{"formula": "cubic Laves phase Be2Cu", "case": "compare: mixture", "xc": "LDA against the same mixture", "energy in LDA above the mixture of its competing phases [meV per atom]": -29}
{"formula": "cubic IrMo6Si", "sg": "Pm-3, no. 200", "case": "compare: mixture", "xc": "LDA against the same mixture", "energy in LDA above the mixture of its competing phases [meV per atom]": 28}